{"compound": "rock-salt PbTe(110) surface", "space_group": "Fm3̄m, #225", "system": "t_film = 6.8 Å", "method": "DFT (PBEsol)", "surface energy σ [J m-2]": 0.51}
{"compound": "Sn₄Se₅S₃", "space_group": "Cm, #8", "system": "sheet, N = 2 layers", "method": "PBE+D3(BJ)", "remark": "doubtful", "valence band maximum below the vacuum level [eV]": 6.00}
{"compound": "InGaSeTe", "space_group": "R3m, #160", "system": "iodine substitutional on selenium, biaxially strained by +1% in the ordered crystal's own (0001) plane, 1 out of 7", "method": "SevenNet-0+D3(BJ) (machine-learned potential)", "energy of substitution [eV]": -0.18}
{"compound": "Ca₂TiMn₂O₈", "space_group": "C2/m, #12", "method": "r2SCAN meta-GGA", "remark": "doubtful", "conduction-band effective mass [mₑ]": 2.13}
{"compound": "fcc Cu(001) surface", "system": "t_film = 14.3 Å", "method": "DFT (PBEsol)", "average nearest-neighbor distance [Å]": 2.512, "film thickness measured between the outermost atomic centers [Å]": 12.45, "shortest interatomic distance [Å]": 2.494}
{"compound": "Cu2InAl3", "space_group": "Fmm2", "method": "PET-OMat-S (machine-learned potential)", "cell volume per atom [Å³ per atom]": 16.2}
{"compound": "YSc₂N₃(101̄0) surface", "space_group": "P3̄m1, #164", "system": "t_film = 8.5 Å", "method": "DFT (PBE)", "average nearest-neighbor distance [Å]": 2.109, "film thickness measured between the outermost atomic centers [Å]": 7.031, "shortest interatomic distance [Å]": 1.993}
{"compound": "GaAlO₃", "space_group": "P1, #1", "system": "neutral aluminum antisite on the gallium site (6-fold site), 30-site supercell, all Δμ = 0 relative to the elemental phases", "method": "DFT-LDA", "remark": "doubtful: it includes the strain energy of another functional's geometry", "formation enthalpy [eV]": -3.05}
{"compound": "Ga3AlPAs3", "space_group": "R3m", "system": "(11-20) surface, 7.9 Å film", "method": "DFT-LDA", "remark": "doubtful: it includes the strain energy of another functional's geometry", "surface energy σ [J m-2]": 0.86}
{"compound": "HfTaPtSe₆", "space_group": "Cm, #8", "method": "PBE+D3(BJ)", "average interlayer distance d [Å]": 5.985}
{"compound": "low cristobalite (SiO₂)", "system": "(001) surface plane, t_film = 5.2 Å", "method": "HSEsol", "EA [eV]": 3.83, "experiment": "SiO2 (amorphous): electron affinity 0.9 eV (300 K, approximate)"}
{"compound": "SiGeO₄(100) surface", "space_group": "Cmmm, #65", "system": "t_film = 12.3 Å", "method": "HSE06@PBE", "computed band gap [eV]": 4.45}